Within DFT (PBEsol), Ba10CaLa (I4/mmm) (under biaxial strain of +1% in the (100) plane) is found to have a minimum optical phonon frequency ω_min at the Γ point (imaginary modes negative) of 26.32 cm^-1.

Within DFT (r2SCAN), Na2PtS2 (Cmc21) is found to have a unit-cell edge length a of 3.560 Å, a b lattice parameter of 10.37 Å, a lattice parameter c of 10.84 Å, a ρ of 5.065 g/cc and an average nearest-neighbour interatomic distance of 2.564 Å.

Within HSEsol+SOC, Ti2MoNbRu4 (P4/mmm) is found to have a V/N of 14.4 Å^3/atom.

scheelite-type HfSiO4 (I41/a) (biaxially strained by +2.4% in the (110) plane, cell otherwise fixed) was studied in HSE12s, where its calculated Eg^dir equals 6.926 eV.